First-principles data

HSE gives Zr2VC3 (space group P-3m1) a computed bandgap of 0.00 eV.